DFT (PBEsol) gives InNb8 in Fmmm a lowest optical phonon at the zone centre (negative if imaginary) of 82.71 cm⁻¹.